{"compound": "germanium-I", "system": "Al-F pair (Al_{Ge}–F_{i}), at the measured lattice, charge -2, atom: Ge with 3 Ge at 2.41 to 2.47 Å, 1 Al at 2.45 Å and 1 F at 2.81 Å, 2.4 Å from the defect", "method": "PBEsol ΔSCF on r2SCAN geometries", "remark": "such values missed their lab check; one k-point can split like atoms by about 0.3 eV", "core-level Ge 2p binding-energy shift (relative to the perfect crystal) [eV]": -0.90}